r2SCAN gives the (001) surface of MnCaF₆ (Fm3̄m) (4.0 Å film) an ionization energy of 8.37 eV. HSE06 gives the (110) surface of Ga₂SiSe (I4̄2d) (4.0 Å film) an ionization energy of 5.65 eV. PBEsol gives the (010) surface of CuLaSrSe₃ (P2₁/m) (6.2 Å film) an ionization energy of 4.21 eV. GAM predicts that a neutral Se vacancy (6-fold site) in a sheet of Bi₂SSe₂ (35-atom cell) (remark: doubtful) has an ionization energy of 5.68 eV.